{"compound": "amorphous In-Ga-Zn oxide (In:Ga:Zn = 2:1:3)", "system": "O atom (bonded to 1 In, 1 Ga and 1 Zn at 1.92 to 2.10 Å), defect-free, quenched sample 1", "method": "r2SCAN with semicore states", "remark": "such values missed their lab check; a learned potential made the glass", "¹⁷O C_Q [MHz]": -3.41}
{"compound": "amorphous ternary oxide containing indium and zinc in a mole ratio of 5 to 1", "system": "O atom (bonded to 3 In and 1 Zn; 2.86 Å from the defect) at interstitial H (charge -1; as a hydroxyl; nearest metals In at 2.6 Å, In at 2.7 Å, In at 2.8 Å, In at 2.9 Å and In at 2.9 Å)", "method": "r2SCAN meta-GGA", "remark": "such values missed their lab check; a learned potential made the glass; it may ionize in a larger cell; metals trap two of the electrons, and in HSE06 such forms are almost never as stable as charge +1; includes a lasting rearrangement of the glass", "¹⁷O C_Q [MHz]": 2.63, "electric-field-gradient (EFG) asymmetry η": 0.26}
{"compound": "InGaZnO₄ with an amorphous structure", "system": "O atom (bonded to 3 Ga; 2.71 Å from the defect) at an O vacancy holding one H (charge +1; as H on metal; the missing O was bonded to 1 In, 2 Ga and 1 Zn; nearest metals Zn at 2.0 Å, Ga at 2.2 Å, In at 2.3 Å, Zn at 3.3 Å and Ga at 3.4 Å)", "method": "r2SCAN meta-GGA", "remark": "such values missed their lab check; a learned potential made the glass; includes a lasting rearrangement of the glass", "¹⁷O C_Q [MHz]": 5.86, "electric-field-gradient (EFG) asymmetry η": 0.20}
{"compound": "amorphous In-Ga-Zn oxide (In:Ga:Zn = 4:2:3)", "system": "O atom (bonded to 1 In and 2 Zn; 3.48 Å from the defect) at an O vacancy (charge 0; the missing O was bonded to 3 In; nearest metals In at 1.6 Å, In at 2.0 Å, In at 2.2 Å, Ga at 3.0 Å and Zn at 3.2 Å)", "method": "LAK on r2SCAN geometries", "remark": "such values missed their lab check; a learned potential made the glass", "¹⁷O C_Q [MHz]": 4.16}
{"compound": "In₂O₃ with an amorphous structure", "system": "O atom (bonded to 3 In; to 4 In without the defect; 3.72 Å from the defect) at an O vacancy (charge +2; the missing O was bonded to 4 In; nearest metals In at 2.5 Å, In at 2.6 Å, In at 2.6 Å, In at 2.8 Å and In at 3.3 Å)", "method": "HSE06 on r2SCAN geometries", "remark": "such values missed their lab check; a learned potential made the glass", "¹⁷O C_Q [MHz]": 5.52}
{"compound": "amorphous mixed oxide of indium, gallium and zinc in the atomic proportions 1:4:1", "system": "O atom (bonded to 2 In and 1 Ga at 1.89 to 2.16 Å), quenched sample no. 2, free of defects", "method": "r2SCAN with semicore states", "remark": "such values missed their lab check; a learned potential made the glass", "¹⁷O C_Q [MHz]": 5.27}
{"compound": "amorphous mixed oxide of indium, gallium and zinc in the atomic proportions 2:1:1", "system": "O atom (bonded to 3 In and 1 Zn; 3.83 Å from the defect) at interstitial H (charge +1; as a hydroxyl; nearest metals Ga at 2.4 Å, In at 2.5 Å, Zn at 2.6 Å, In at 2.6 Å and Zn at 3.0 Å)", "method": "r2SCAN meta-GGA", "remark": "such values missed their lab check; a learned potential made the glass", "¹⁷O C_Q [MHz]": -2.30, "electric-field-gradient (EFG) asymmetry η": 0.28}
{"compound": "amorphous ternary oxide containing indium and zinc in a mole ratio of 1 to 2", "system": "O atom (bonded to 1 In and 3 Zn; 2.93 Å from the defect) at interstitial H (charge -1; as a hydroxyl; nearest metals Zn at 2.4 Å, Zn at 2.5 Å, In at 2.6 Å, In at 2.6 Å and In at 2.8 Å)", "method": "r2SCAN meta-GGA", "remark": "such values missed their lab check; a learned potential made the glass; it may ionize in a larger cell; metals trap two of the electrons, and in HSE06 such forms are almost never as stable as charge +1; includes a lasting rearrangement of the glass", "¹⁷O C_Q [MHz]": 2.83, "electric-field-gradient (EFG) asymmetry η": 0.55}
{"compound": "amorphous ternary oxide containing indium and zinc in a mole ratio of 1 to 3", "system": "O atom (bonded to 4 Zn at 1.98 to 2.10 Å), quenched sample no. 2, free of defects", "method": "r2SCAN with semicore states", "remark": "such values missed their lab check; a learned potential made the glass", "¹⁷O C_Q [MHz]": 5.16}
{"compound": "amorphous mixed oxide of indium, gallium and zinc in the atomic proportions 5:1:6", "system": "O atom (of a hydroxyl; neighbours Zn at 2.08 Å (which has 4 O), Zn at 2.13 Å (5 O), Zn at 2.16 Å (5 O); H at 0.978 Å; 0.98 Å from the defect) at interstitial H (charge -1; as a hydroxyl; nearest metals Zn at 2.3 Å, Zn at 2.4 Å, Zn at 2.8 Å, Zn at 2.8 Å and In at 2.8 Å)", "method": "r2SCAN meta-GGA", "remark": "such values missed their lab check; a learned potential made the glass; it may ionize in a larger cell; metals trap two of the electrons, and in HSE06 such forms are almost never as stable as charge +1; includes a lasting rearrangement of the glass", "¹⁷O C_Q [MHz]": -5.29, "electric-field-gradient (EFG) asymmetry η": 0.42}
{"compound": "amorphous mixed oxide of indium, gallium and zinc in the atomic proportions 4:1:1", "system": "O atom (bonded to 2 In and 1 Ga at 1.82 to 2.34 Å), quenched sample no. 3, free of defects", "method": "LAK on r2SCAN geometries", "remark": "such values missed their lab check; a learned potential made the glass", "¹⁷O C_Q [MHz]": -3.57}
{"compound": "amorphous mixed oxide of indium, gallium and zinc in the atomic proportions 1:3:2", "system": "O atom (bonded to 2 In and 1 Ga; 2.84 Å from the defect) at interstitial H (charge -1; as a hydroxyl; nearest metals Ga at 2.4 Å, Ga at 2.5 Å, Ga at 2.5 Å, Ga at 2.7 Å and In at 3.3 Å)", "method": "LAK on r2SCAN geometries", "remark": "such values missed their lab check; a learned potential made the glass; it may ionize in a larger cell; metals trap two of the electrons, and in HSE06 such forms are almost never as stable as charge +1", "¹⁷O C_Q [MHz]": 3.65}